Computed values

py adsorbed on a clean iridium (111) surface (py = pyridine) (coverage 0.98 per nm², intact) was studied in r²SCAN+rVV10, where its energy cost of deforming the surface to its adsorbed geometry equals 0.43 eV, its distortion energy of the adsorbate, E_dist,ads equals 1.49 eV, its adsorbate-surface interaction energy E_int at the adsorbed geometry equals -4.14 eV and its E_c^nl contribution to E_ads equals -0.74 eV.
An O atom (bonded to 2 Ga and 1 Zn at 1.81 to 1.96 Å) in amorphous gallium zinc oxide with an atomic Ga:Zn ratio of 2:1 (defect-free, quenched sample 1) was studied in HSE06 on r²SCAN geometries (remark: such values missed their lab check; a learned potential made the glass), where its ¹⁷O QCC (C_Q) equals 5.40 MHz.